First-principles data

## Na₂MgSiS₄ in Pc
HSE06 results
calculated bandgap: 4.4 eV